With r2SCAN+rVV10//rev-vdW-DF2, we obtain for an adlayer of dmbd on Al/Ru-terminated RuAl(110) (1.01 nm² cell, dmbd: 2,3-dimethylbutadiene) (remark: not checked against measurements; the slab's lower magnetic state isn't used) a mean adsorption energy per adsorbate (negative if bound) (1.0 per nm²) of -2.44 eV, a mean adsorption energy per adsorbate (negative if bound) (2.0 per nm²) of -2.17 eV and a mean adsorption energy per adsorbate (negative if bound) (3.0 per nm²) of -1.73 eV.